Simulation summary

- Ti<sub>11</sub>ReB<sub>24</sub> (space group R-3m, No. 166): DFT (r2SCAN) total magnetic moment per atom 0.00 μB per atom
- Fe<sub>4</sub>Ir<sub>3</sub> (space group C2/m, No. 12): DFT (r2SCAN) V/N 13.2 A^3/atom